First-principles data

transition-state theory on HSE06-D3(BJ)//r2SCAN+rVV10 run on (2×1)-reconstructed Si(100) surface with each dimer atom capped by a single H, etch step (*O)(*Si)(*SiH)SiF + HF(g) → (*Si)(*SiH)SiF2···*OH (HF adding across the Si-O back bond; O inserted in one of its back bonds), 1.18 nm² cell (remark: r2SCAN+rVV10 missed its lab check on barriers) finished: log₁₀[r(1 Torr, 25 °C)/s⁻¹] for reaction from the gas phase (r per free site) = -11.5, log₁₀[r(1 Torr, 250 °C)/s⁻¹] for reaction from the gas phase (r per free site) = -5.4, log₁₀[r(1 Torr, 600 °C)/s⁻¹] for reaction from the gas phase (r per free site) = -2.1, log10(k/s⁻¹) for barrier crossing from the adsorbed state at 25 °C = -7.5, log10(k/s⁻¹) for barrier crossing from the adsorbed state at 250 °C = 0.8, log10(k/s⁻¹) for barrier crossing from the adsorbed state at 600 °C = 5.2
transition-state theory on r2SCAN+rVV10 run on clean Si(001)-(2×1) surface with Ge as the topmost atomic layer, reaction SiH2Cl2(g) → SiHCl2* + H* (dissociative adsorption) at the two atoms of one dimer (bare Ge and bare Ge), 2.36 nm² cell (remark: this method missed its lab check on barriers) finished: log10 of the gas-surface reaction rate in s⁻¹ per free site at a reactant gas pressure of 1 Torr and 400 °C = 0.3, log10 of the gas-surface reaction rate in s⁻¹ per free site at a reactant gas pressure of 1 Torr and 600 °C = 0.7, log10 of the gas-surface reaction rate in s⁻¹ per free site at a reactant gas pressure of 1 Torr and 800 °C = 0.9, log10 of the gas-surface reaction rate in s⁻¹ per free site at a reactant gas pressure of 1 Torr and 1000 °C = 1.1, log10(k/s⁻¹) from the adsorbed state at 400 °C = 7.9, log10(k/s⁻¹) from the adsorbed state at 600 °C = 8.9
transition-state theory on RPBE//r2SCAN+rVV10 run on SiO2(101) (α-cristobalite, 4.9 single silanols/nm²), reaction O-Zr(C5H5)(NMe2)2* + NH2 → O-Zr(C5H5)(NMe2)(NMeCH2)* + NH3 (hydrogen abstraction by a radical; following O-H* + ZrCp(NMe2)3 → O-Zr(C5H5)(NMe2)2* + HNMe2; the grafted Zr is bonded to one O of the surface), 1.63 nm² cell (remark: not checked against measurements; depends by tenths of an eV on whether the radical is hydrogen-bonded; depends on whether the radical takes a hydrogen bond) finished: log10 of the pseudo-first-order rate constant (s⁻¹) for reaction of a free site with the gas at 1 Torr and 100 °C = 3.9, log10 of the pseudo-first-order rate constant (s⁻¹) for reaction of a free site with the gas at 1 Torr and 200 °C = 3.8, log10 of the pseudo-first-order rate constant (s⁻¹) for reaction of a free site with the gas at 1 Torr and 300 °C = 3.7, log10 of the pseudo-first-order rate constant (s⁻¹) for reaction of a free site with the gas at 1 Torr and 400 °C = 3.7
transition-state theory on RPBE//r2SCAN+rVV10 run on otherwise hydrogen-terminated 4H-SiC(0001) surface with steps one bilayer high, reaction SiH2Cl2(g) → SiHCl2* + H* (dissociative adsorption) at two neighbouring atoms of a step's edge (bare C and bare C), 2.62 nm² cell (remark: r2SCAN+rVV10 missed its lab check on barriers; a spin crossing wasn't calculated) finished: log10 of the gas-surface reaction rate in s⁻¹ per free site at a reactant gas pressure of 1 Torr and 1100 °C = 0.5, log10 of the gas-surface reaction rate in s⁻¹ per free site at a reactant gas pressure of 1 Torr and 1350 °C = 0.9, log10 of the gas-surface reaction rate in s⁻¹ per free site at a reactant gas pressure of 1 Torr and 1600 °C = 1.2
transition-state theory on RPBE//r2SCAN+rVV10 run on clean Ge(111)-2x2, adatom model, reaction PH3(g) → PH2* + H* (dissociative adsorption; PH2 goes to the Ge rest atom and H to the Ge adatom) at an adatom and the nearest rest atom (bare Ge and bare Ge), 1.66 nm² cell (remark: r2SCAN+rVV10 missed its lab check on barriers) finished: log10 of the gas-surface reaction rate in s⁻¹ per free site at a reactant gas pressure of 1 Torr and 300 °C = -3.7, log10 of the gas-surface reaction rate in s⁻¹ per free site at a reactant gas pressure of 1 Torr and 400 °C = -2.8, log10 of the gas-surface reaction rate in s⁻¹ per free site at a reactant gas pressure of 1 Torr and 500 °C = -2.1